{"formula": "TbH2O2Cl", "sg": "P21/m", "case": "(010) surface, 3.6 Å film", "xc": "DFT (PBEsol)", "remark": "not the ground state; doubtful: the cells may differ in a second way, such as a distortion that only some of them made, so their differences needn't come from the stated change", "ionization energy [eV]": 4.32}
{"formula": "Ca3MgGe8O20", "sg": "Pm", "xc": "DFT (PBEsol)", "mean atomic volume [Å³/atom]": 10.7}
{"formula": "Ba2AuSi", "sg": "R3m", "case": "neutral Ba vacancy (site 2 of 2), 28-atom cell", "xc": "hybrid DFT (HSE06)", "density of states within about 0.4 eV of the Fermi energy [states/eV per atom]": 0.519}
{"formula": "intermetallic TaRuCoZn", "sg": "F-43m", "case": "neutral tantalum antisite on the cobalt site, 32 atoms per supercell, pure elements as reference", "xc": "OFR2", "remark": "doubtful: it includes the strain energy of another functional's geometry", "defect formation energy [eV]": 1.97}
{"formula": "CaRhSiN", "sg": "P4/nmm", "xc": "DFT (r2SCAN)", "density of states within about 0.2 eV of the Fermi energy [states/eV per atom]": 0.161}
{"formula": "intermetallic Y2AgGa9", "sg": "P4/mmm", "case": "neutral gallium vacancy defect (site 1 of 4), 24 atoms per supercell, pure elements as reference", "xc": "MACE-MPA-0 (machine-learned potential)", "defect formation energy [eV]": 0.24}
{"formula": "Nb3Ir", "sg": "Pm-3n", "case": "Ga substituting for Ir, 12.5% Ga", "xc": "MS-B86bl", "density of states within about 0.4 eV of the Fermi energy [states/eV per atom]": 0.756}
{"formula": "CV2", "sg": "P-3m1", "case": "selenium dopant on a carbon site, site fraction 1/9", "xc": "hybrid DFT (HSE06)", "density of states within about 0.4 eV of the Fermi energy [states/eV per atom]": 0.414}
{"formula": "ZrCoSi (zirconium cobalt silicide)", "sg": "Cmcm", "xc": "PBEsol+DMFT", "long-time d-shell moment in the paramagnet (maximum over sites) [μB]": 0.081, "largest instantaneous d-shell magnetic moment [μB]": 1.408, "mass enhancement factor": 1.194}
{"formula": "Sr3Ta2O8 (strontium tantalum oxide)", "sg": "R-3m", "case": "neutral oxygen vacancy defect (2-fold site), 52 atoms per supercell, pure elements as reference", "xc": "SevenNet-0 (machine-learned potential)", "defect formation energy [eV]": 6.01}
{"formula": "YScIn2N4 (yttrium scandium indium nitride)", "sg": "P2/m", "case": "neutral indium vacancy defect (site 1 of 2), simulation box of 32 atoms", "xc": "DFT (r2SCAN)", "computed largest gap near EF [eV]": 1.663, "computed HOMO-LUMO energy gap ΔEHL [eV]": 0.000}
{"formula": "intermetallic Ba2RhPdGa", "sg": "P4/nmm", "xc": "DFT (PBEsol)", "remark": "doubtful", "density of states within about 0.2 eV of the Fermi energy [states/eV per atom]": 0.407}
{"formula": "BaRh2Ge2 (barium rhodium germanide)", "sg": "I4/mmm", "case": "(101) slab, thickness t = 11.8 Å", "xc": "DFT-LDA", "work function Φ [eV]": 4.36}
{"formula": "intermetallic Sc7In", "sg": "Fm-3m", "xc": "hybrid DFT (HSE06)", "density of states within about 0.4 eV of the Fermi energy [states/eV per atom]": 0.939}
{"formula": "CoPt3", "sg": "Pm-3m", "case": "(111) surface, 11.1 Å film", "xc": "DFT (PBEsol)", "work function Φ [eV]": 5.50}
{"formula": "intermetallic VRh3", "sg": "Pm-3m", "case": "lanthanum dopant on a vanadium site, site fraction 1/8", "xc": "DFT (PBEsol)", "density of states within about 0.4 eV of the Fermi energy [states/eV per atom]": 0.757}
{"formula": "MgVO3 (magnesium vanadium oxide)", "sg": "Cmcm", "case": "molybdenum dopant on a magnesium site, 25% Mo substitution", "xc": "DD-r2SCANH", "remark": "doubtful", "computed largest gap near EF [eV]": 2.527}
{"formula": "Zr3VMo2Ge4 (zirconium vanadium molybdenum germanide)", "sg": "Amm2", "xc": "DFT (r2SCAN)", "mean atomic volume [Å³/atom]": 17.1}
{"formula": "intermetallic Mg3Zr", "sg": "P4/mmm", "case": "neutral magnesium antisite on the zirconium site, in the zirconium-rich limit, using a cell of 32 atoms", "xc": "hybrid DFT (HSE06)", "remark": "doubtful: it includes the strain energy of another functional's geometry", "defect formation energy [eV]": 0.13}
{"formula": "Hf2Co3Si4", "sg": "P21/c", "case": "(001) surface, 4.8 Å film", "xc": "DFT (r2SCAN)", "surface energy [J/m2]": 2.36}
{"formula": "Ba2MgSbO6", "sg": "Fm-3m", "xc": "SCAN+rVV10", "density of states within about 0.4 eV of the Fermi energy [states/eV per atom]": 0.652}
{"formula": "ZnGaNO (010) surface", "sg": "Pmc21", "case": "thickness t = 5.6 Å", "xc": "DFT (r2SCAN)", "computed minimum direct energy gap [eV]": 2.173}
{"formula": "ordered PbSe0.75Te0.25 (110) surface", "sg": "P4/mmm", "case": "thickness t = 6.2 Å", "xc": "DFT (PBEsol)", "surface energy [J/m2]": 0.17}
{"formula": "intermetallic NbSn5", "sg": "Pmma", "case": "vanadium dopant on a niobium site, site fraction 1/4", "xc": "MACE-MPA-0 (machine-learned potential)", "remark": "doubtful: it relaxed to a cell whose proportions differ from the given one's by over 8%", "energy of substitution [eV]": 0.53}